Crystal & Space group & Case & Functional & Remark & Result \\
\hline
MoPt2-type VNi2 & - & - & DFT (PBEsol) & - & near-Fermi-level density of states (DOS, window half-width ≈ 0.2 eV) 0.899 states/eV per atom; average Fermi velocity 3.343 10⁵ m/s \\
(110)-oriented C11b WSi2 surface & - & film 6.9 angstroms in thickness & PW91 & - & near-Fermi-level density of states (DOS, window half-width ≈ 0.2 eV) 0.720 states/eV per atom \\
(110)-oriented ordered Mg0.5Cd0.5Ag surface & Fm-3m & film 7.0 angstroms in thickness & DFT-LDA & doubtful & near-Fermi-level density of states (DOS, window half-width ≈ 0.2 eV) 0.432 states/eV per atom \\
(001)-oriented B20 NiSi surface & - & film 6.7 angstroms in thickness & r2SCAN meta-GGA & - & near-Fermi-level density of states (DOS, window half-width ≈ 0.2 eV) 0.357 states/eV per atom \\
L12 ScPt3 & Pm-3m & (111) surface, 9.2 Å film & AM05 & - & near-Fermi-level density of states (DOS, window half-width ≈ 0.2 eV) 0.965 states/eV per atom \\
(10-10)-oriented In surface & P63/mmc & film 8.6 angstroms in thickness & optB88-vdW & - & near-Fermi-level density of states (DOS, window half-width ≈ 0.2 eV) 0.494 states/eV per atom \\
(100)-oriented LaNi2Ge2 surface & I4/mmm & film 8.3 angstroms in thickness & DFT (PBEsol) & - & near-Fermi-level density of states (DOS, window half-width ≈ 0.2 eV) 0.625 states/eV per atom \\
AlCu & - & (10-10)-oriented film, ~7 Å thick ({211} of the parent cubic lattice) & r2SCAN meta-GGA & - & near-Fermi-level density of states (DOS, window half-width ≈ 0.2 eV) 0.259 states/eV per atom \\
PdNiGeSi & Pmn21 & - & DFT (PBE) & - & near-Fermi-level density of states (DOS, window half-width ≈ 0.2 eV) 0.281 states/eV per atom \\
Hf & Fm-3m & (110) surface, 14.0 Å film & optB86b-vdW & - & near-Fermi-level density of states (DOS, window half-width ≈ 0.2 eV) 1.390 states/eV per atom \\
(100)-oriented ordered W0.6Mo0.4 surface & C2/m & film 7.0 angstroms in thickness & DFT (PBEsol) & - & near-Fermi-level density of states (DOS, window half-width ≈ 0.2 eV) 0.863 states/eV per atom \\
(110)-oriented CsCl-type FeRh surface & - & film 12.6 angstroms in thickness & r2SCAN meta-GGA & - & near-Fermi-level density of states (DOS, window half-width ≈ 0.2 eV) 0.601 states/eV per atom; DOS spin polarization near E_F -70.51 %; maximum local spin moment 3.389 μB \\
(001)-oriented rock-salt ZrN surface & - & film 4.6 angstroms in thickness & DFT-LDA & - & near-Fermi-level density of states (DOS, window half-width ≈ 0.2 eV) 0.498 states/eV per atom \\
YSb & - & (001)-oriented film, thickness: approx. 9 Å & DFT (PBEsol) & - & near-Fermi-level density of states (DOS, window half-width ≈ 0.2 eV) 0.133 states/eV per atom \\
(110)-oriented RhNiAl2 surface & P4/mmm & film 6.3 angstroms in thickness & DFT (PBE) & - & near-Fermi-level density of states (DOS, window half-width ≈ 0.2 eV) 0.486 states/eV per atom \\
FeCoNi & - & (010) film, about 9 Å thick (on the ordered crystal's own axes) & DFT (PBE) & - & near-Fermi-level density of states (DOS, window half-width ≈ 0.2 eV) 1.173 states/eV per atom; DOS spin polarization near E_F -70.76 %; maximum local spin moment 2.837 μB \\
Co2Cu3 & Immm & - & DFT (PBEsol) & - & near-Fermi-level density of states (DOS, window half-width ≈ 0.2 eV) 0.744 states/eV per atom; DOS spin polarization near E_F -54.10 %; maximum local spin moment 1.468 μB \\
MgAg3 & I4/mmm & (100) surface, 8.2 Å film & DFT (PBE) & doubtful & near-Fermi-level density of states (DOS, window half-width ≈ 0.2 eV) 0.322 states/eV per atom \\
(001)-oriented TaAl12 surface & Im-3 & film 11.5 angstroms in thickness & DFT (PBEsol) & - & near-Fermi-level density of states (DOS, window half-width ≈ 0.2 eV) 0.427 states/eV per atom \\
(100)-oriented Fe2Co surface & Fmmm & film 7.1 angstroms in thickness & WC & - & near-Fermi-level density of states (DOS, window half-width ≈ 0.2 eV) 0.984 states/eV per atom; DOS spin polarization near E_F -66.37 %; maximum local spin moment 2.928 μB \\
AgInBi & Imm2 & - & DFT (PBEsol) & - & near-Fermi-level density of states (DOS, window half-width ≈ 0.2 eV) 0.435 states/eV per atom; average Fermi velocity 9.280 10⁵ m/s \\
delta-TiN & - & - & DFT-LDA & - & near-Fermi-level density of states (DOS, window half-width ≈ 0.2 eV) 0.393 states/eV per atom; average Fermi velocity 7.457 10⁵ m/s \\
WP & - & (100)-oriented film, ≈11 Å thick, P → C substitution at the outermost P sites & revPBE & - & near-Fermi-level density of states (DOS, window half-width ≈ 0.2 eV) 0.370 states/eV per atom \\
ordered Hf0.5Zr0.5N & P4/mmm & - & DFT (PBE) & - & near-Fermi-level density of states (DOS, window half-width ≈ 0.2 eV) 0.320 states/eV per atom; average Fermi velocity 9.808 10⁵ m/s \\